Simulation summary

tetragonal TiPbO3 in P4mm, (100) in-plane biaxial strain of +1% / DFT (r2SCAN) / density 7.505 g/cm³ / mean distance to the nearest neighbour 1.981 Å / shortest distance from O to its first shell of neighbours 1.737 Å / longest distance from O to its first shell of neighbours 1.994 Å / strain normal to the (100) plane -0.744 % [measured: unstrained TiPbO3 (P4mm): density 7.78 g/cm³ (ceramic)]
ordered ReS1.25Se0.75 in P3m1 / rVV10 / density 8.143 g/cm³ / mean distance to the nearest neighbour 2.468 Å / lattice constant a 3.293 Å / lattice constant c 24.79 Å / mean distance from the Re site to its 6 nearest neighbours 2.478 Å
Ga2Te3 in P21/m / DFT (r2SCAN) / density 5.434 g/cm³ / mean distance to the nearest neighbour 2.622 Å / lattice constant a 7.693 Å / lattice constant b 4.033 Å / lattice constant c 10.35 Å / β of the conventional cell 96.32 ° [measured: Ga2Te3 (zinc blende, F-43m): density 5.57 g/cm³]
GaCd2NaSeS3 in Cm / DFT (r2SCAN) / density 4.084 g/cm³ / mean distance to the nearest neighbour 2.416 Å / lattice constant a 8.658 Å / lattice constant b 8.733 Å / lattice constant c 6.787 Å / β of the conventional cell 128.7 °